amorphous GeSe, reaction Ge-Ge + HF → Ge-F + H-Ge of one molecule with one Ge-Ge bond, at one 2.59 Å bond picked for a low transition state, with the attacked Ge bonded to 2 Se and 1 Ge, and the leaving Ge to 3 Se and 1 Ge at angles of 107°, 116° and 122° to the bond, in the product
functional: r²SCAN+rVV10
remark: a learned potential made the glass
distance of the leaving Ge from the Ge under attack: 4.58 Å
Ge(attacked)–F(molecule) distance: 1.83 Å
r(F_mol···H_transferred): 2.17 Å
distance between the leaving-group germanium and the transferring hydrogen: 1.53 Å

amorphous In-Zn oxide (In:Zn = 5:1), In atom (bonded to 6 O; 3.82 Å from the defect) at an O vacancy holding one H (charge +1; as H on metal; the missing O was bonded to 3 In; nearest metals In at 2.1 Å, In at 2.3 Å, In at 2.4 Å, Zn at 3.1 Å and In at 3.8 Å)
functional: r2SCAN meta-GGA
remark: not checked against measurements; a learned potential made the glass; without the cell's charged background, about 0.2 eV higher per unit of positive charge; with the core hole its sign may differ
ΔE$_{B}$(In 1s, initial state) with respect to the pristine-film In average: -0.16 eV
initial-state ΔBE(In 1s) vs. the same atom without the defect: 0.06 eV

aqueous reaction of H$_{3}$PO$_{4}$ with Si(NH$_{2}$)$_{3}$–NH$_{2}$ (a molecular model of silicon nitride) to cleave the Si–N linkage, 6 further explicit waters, etchant at 1 mol/L, associative path
functional: PBE0-D3(BJ)/SMD//B3LYP-D4
remark: this method missed its lab check; the change with temperature is unreliable; ωB97M-V's Si-N barriers are far below those from measured etch rates
decadic logarithm of the Eyring–Polanyi rate per bond in s⁻¹ at 80 °C with etchant at 1 mol dm⁻³: 6.2
decadic logarithm of the Eyring–Polanyi rate per bond in s⁻¹ at 160 °C with etchant at 1 mol dm⁻³: 7.8

SiH$_{4}$* + Cl* → SiH$_{3}$* + HCl* reaction on Ni/Si-terminated NiSi(111) predosed to 6.9 Cl per nm², 1.16 nm² cell
functional: optB88-vdW//rev-vdW-DF2
remark: the same calculation in rev-vdW-DF2 missed its lab check on clean surfaces' barriers; the layer rearranges into a higher form than its reference, and a lower one may exist; the surface itself rearranges; DFT didn't follow the whole path
activation energy E$_{a}$ (reference: reactants adsorbed separately): 1.70 eV